Formula; Space group; Case; Theory; Remark; Result
Ce4CuPt3In2 intermetallic; Amm2, #38; -; DFT-r2SCAN; -; volume 23 Å³/atom
Ag3Zn6Ga2BO12; I222, #23; +0.75% biaxial strain parallel to (010); SOGGA11; -; "energy relative to the unstrained cell 0.283 meV/atom; mean in-plane stress, positive in tension 0.634 GPa"
Rh8Cu; I4/mmm; at 4 GPa; DFT-PBEsol; -; density of states within about 0.2 eV of the Fermi level 1.632 states/eV per atom
potassium lithium hafnium sulfide K2Li2HfS4; C2/m, #12; -; DFT-HSE06; -; volume 21 Å³/atom
CrMnAs2; Pmn21; -; DFT (LDA); doubtful: it includes the strain energy of another functional's geometry; energy of formation -0.2 eV/atom
barium niobium arsenide BaNbAs2; P63/mmc, #194; -; vdW-DF2; -; energy of formation -0.7 eV/atom
CsHS; P21/m; -; DFT-PBEsol; -; volume 30 Å³/atom
ordered Zr0.75Ti0.25Se0.5Te1.5; P2/m, #10; -; DFT-HSE06; doubtful: it includes the strain energy of another functional's geometry; energy of formation -1.1 eV/atom
K2HfHF5; Amm2, #38; under an applied pressure of 16 GPa; DFT-HSE06; -; "lattice constant a 3.202 Å; lattice constant b 10.36 Å; lattice constant c 6.111 Å; density 5.779 g/cm³; mean distance to the nearest neighbour 2.135 Å; shortest distance from F to its first shell of neighbours 2.042 Å"
CsRbMgCrH6; P3m1, #156; FM; TASK; -; largest spin moment on one atom 2.130 μB
InGa5AsSb5; P3m1, #156; -; DFT-r2SCAN; doubtful: the gap is so narrow that the bands may be inverted; mean electron mass 0.02 m_e
calcium hafnium nitride CaHfN2; I41/amd, #141; -; HSE12s; -; mean electron mass 0.22 m_e